With r2SCAN, we obtain for cobalt aluminum silicide (Co6Al5Si) (Cmmm) a Co RMS displacement per axis at 0 K of 0.037 Å, an Al RMS displacement per axis at 0 K of 0.045 Å and a Si RMS displacement per axis at 0 K of 0.046 Å.
Calculations on magnesium zinc oxide (MgZn7O8) (Cm) with r2SCAN yield a phonon frequency ω of the mode with the highest Raman intensity of 97 cm^-1, an area percentage of the strongest Raman peak of 17, a Raman efficiency (strongest line) of 10 ×10⁻⁹ per cm per sr, a total Raman scattering efficiency of 60 ×10⁻⁹ per cm per sr and a mean optical dielectric constant of 4.06.
Calculations on Al5C3N (P63/mmc) with r2SCAN yield a phonon-induced slope of Eg(T) at 300 K without thermal expansion of -0.40 meV/K, an electron-phonon zero-point renormalization of the band gap (fixed lattice) of -275 meV and a phonon-induced band gap shift at 300 K (fixed lattice, including zero-point motion) of -335 meV.
With r2SCAN + spin-orbit coupling, we obtain for Th2Re2Si2C (C2/m) (remark: The undoped crystal's own electrons and holes change the coefficient by 10 μV/K or more up to 10²¹ per cm³ at 300 K, up to 10²¹ at 600 K and up to 10²¹ at 900 K, and the second set's often at heavier doping and lower temperature too. Those values, of which some even have their sign reversed, hang on the overlap, and on giving electrons and holes the same relaxation time. r2SCAN can close a real gap. HSE06 gives these bands no gap) an electrical conductivity per relaxation time σ/τ of the undoped material at 300 K of 46 ×10¹⁸ per Ω m s, an electrical conductivity per relaxation time σ/τ of the undoped material at 600 K of 52 ×10¹⁸ per Ω m s and an electrical conductivity per relaxation time σ/τ of the undoped material at 900 K of 59 ×10¹⁸ per Ω m s.
Calculations on indium gallium chromium oxide (InGaCr2O6) (R3) with r2SCAN+U and HSE06 yield an electronic dielectric constant of 4.60, an ε_ion of 7.23, a refraction index of 2.15, a birefringence of 0.021, a below-gap reflectance of 0.133 and an electronic polarisability of 13.5 Å³ per formula unit.
Calculations on the Zr-Pd-In-Bi compound Zr2Pd2InBi (I-42d) with r2SCAN yield a hole–LO-phonon Fröhlich coupling αh of 0.190, an E_bind of the hole polaron of 4.7 meV, a hole effective mass including the polaron correction of 0.98 mₑ and a ⟨ħω_LO⟩ of 25 meV.
With r2SCAN+rVV10, we obtain for Bi3Se4Br (C2/m) (at 300 K) a cubic anharmonic force as a percentage of the harmonic force at classical thermal displacements of 18, a percent 4-phonon contribution to τ⁻¹ of heat-carrying phonons of 12 and a Wigner coherence term as a percentage of total κL of 15.
With r2SCAN + spin-orbit coupling, we obtain for electrons in SrCaAgBi (F-43m) (remark: The undoped crystal's own electrons and holes change the coefficient by 10 μV/K or more up to 10¹⁹ per cm³ at 300 K, up to 10²⁰ at 600 K and up to 10²⁰ at 900 K, and the second set's often at heavier doping and lower temperature too. Those values hang on the gap, and on giving electrons and holes the same relaxation time. r2SCAN usually makes a gap too narrow. HSE06 gives these bands a gap of 0.05 eV) a thermopower at 900 K for a doping level of 1e+18 cm⁻³ of -30 uV/K, a thermopower at 900 K for a doping level of 1e+19 cm⁻³ of -38 uV/K, a thermopower at 900 K for a doping level of 1e+20 cm⁻³ of -102 uV/K and a thermopower at 900 K for a doping level of 1e+21 cm⁻³ of -138 uV/K.
With r2SCAN and r2SCAN+rVV10, we obtain for YBiSe3 (R3m) a refractive index n⊥ for polarisation normal to c of 3.271 and a n (E ∥ c) of 2.707.
Calculations on holes in La2Ti2O5S2 (I4/mmm) with HSE06 + spin-orbit coupling yield a maximum PF/τ at 600 K with a Seebeck coefficient of at least 100 μV/K in magnitude of 16 ×10¹⁰ W/(m K² s).
With r2SCAN, we obtain for calcium niobium nitride (Ca2NbN3) (Cmc21) (at 300 K) an a-axis κph within one 100 nm crystallite of 7.0 W/m·K, a b-axis κph within one 100 nm crystallite of 7.8 W/m·K and a lattice thermal conductivity along the c axis within a single 100 nm grain of 13 W/m·K.
With HSE06 + spin-orbit coupling, we obtain for Zr2Pt2AlSb (I-42d) an undoped Seebeck coefficient at 900 K of -349 uV/K.
With r2SCAN+rVV10 and r2SCAN, we obtain for strontium aluminum antimonide (Sr3AlSb3) (Cmce) a ⟨ħω_LO⟩ of 20 meV.
With r2SCAN + spin-orbit coupling, we obtain for hole transport in thallium tin oxide (Tl2SnO3) (Pnma) a thermopower at 900 K for a doping level of 1e+18 cm⁻³ of 676 uV/K, a thermopower at 900 K for a doping level of 1e+19 cm⁻³ of 479 uV/K, a thermopower at 900 K for a doping level of 1e+20 cm⁻³ of 281 uV/K and a thermopower at 900 K for a doping level of 1e+21 cm⁻³ of 90 uV/K.
With r2SCAN, we obtain for calcium magnesium copper arsenide (Ca3Mg2Cu2As4) (P-3m1) an avg. on-site spring constant k of Ca of 67 N/m, an avg. on-site spring constant k of Mg of 103 N/m, an avg. on-site spring constant k of Cu of 73 N/m and an avg. on-site spring constant k of As of 117 N/m.
Calculations on Heusler Co2TiGa with r2SCAN (remark: without LO-TO splitting) yield a highest Γ-point phonon frequency of 290 cm^-1.